Heusler MnPd2Ge in Fm-3m, +1.5% biaxial strain in the (001) plane / PBEsol / ρ_calc: 9.846 g/cm³ / mean nearest-neighbour distance: 2.653 Å / min. Pd–1NN distance: 2.653 Å / longest center-to-vertex distance in the Pd coordination polyhedron: 2.653 Å / out-of-plane strain normal to (001): -2.817 %
ordered ZnSe0.5Te0.25S0.25 in Amm2, No. 38 / HSE06 / calculated band gap: 1.64 eV